Simulation summary

HSE06-D3(BJ)//r2SCAN+rVV10 with a CCSD(T) cluster correction predicts that the reaction N-H* + SiMe2(OMe)2 → N-SiMe2(OMe)* + MeOH (first ligand exchange) on β-Si₃N₄(0001) with NH₂ at 6.0 × 10¹⁴ cm⁻² and NH at 6.0 × 10¹⁴ cm⁻² (1.50 nm² cell) (remark: r2SCAN+rVV10 missed its lab check on barriers; a higher saddle may lie on the way) has an activation barrier (from the adsorbed state) of 1.32 eV, a transition-state energy (relative to the separated reactants) of 0.73 eV, a reverse barrier (from the adsorbed products) of 1.14 eV and an overall barrier (largest rise from any state to a later one, desorption included) of 1.32 eV. RPBE//r2SCAN+rVV10 predicts that the etch step (*Ge)GeH2F → *GeH + GeHF(g) (GeHF leaving) on H-Ge(111) surface with each top Ge atom singly terminated (1.25 nm² cell) (remark: r2SCAN+rVV10 missed its lab check on barriers) has an activation barrier of 1.53 eV and an overall barrier (largest rise from any state to a later one, desorption included) of 1.53 eV. HSE06-D3(BJ)//r2SCAN+rVV10 gives the reaction O-AlH2(NEtMe2)* + NH3 → O-AlH(NH2)(NEtMe2)* + H2 (co-reactant's ligand exchange; following O-H* + AlH3(NEtMe2) → O-AlH2(NEtMe2)* + H2; the grafted Al is bonded to one O of the surface) on α-cristobalite SiO2(101) with 4.9 single silanols per nm² (1.63 nm² cell) (remark: r2SCAN+rVV10 missed its lab check on barriers; a lower path may exist) an activation barrier (from the adsorbed state) of 0.67 eV, a transition-state energy (relative to the separated reactants) of -0.02 eV and a reverse barrier (from the adsorbed products) of 0.84 eV. HSE06-D3(BJ)//r2SCAN+rVV10 predicts that the etch step Cl(g) → Cl (on the site's own Si), with the surface's Si-Si and Si-Si (the named bond) parted, and Si-Cl formed (the first reaction of Cl• near the Si-Si back bond of (*Si)2SiCl2; once the site has reacted with 1 Cl2) on Si(111) capped by a monolayer of Cl, one on each topmost Si (1.15 nm² cell) (remark: this method missed its lab check on barriers; an adsorbed atom starts beneath the surface; another bond may react more easily; includes the strain of a crowded layer; semilocal DFT tends to lower or remove radicals' barriers) has an activation barrier (from the adsorbed state) of 0.45 eV. RPBE//r2SCAN+rVV10 predicts that the reaction O-H* + O-Al(OH)2* → (O)2Al(OH)* + H2O (condensation; following O-H* + AlMe3 → O-AlMe2* + CH4 and then O-AlMe2* + H2O → O-AlMe(OH)* + CH4 and then O-AlMe(OH)* + H2O → O-Al(OH)2* + CH4; the grafted Al is bonded to one O and one OH of the surface) on α-Al₂O₃(0001) bearing 15.3 bridging OH per nm² (hydroxylated) (1.37 nm² cell) (remark: not checked against measurements) has an activation barrier of 0.75 eV and a reverse barrier (from the adsorbed products) of 0.39 eV.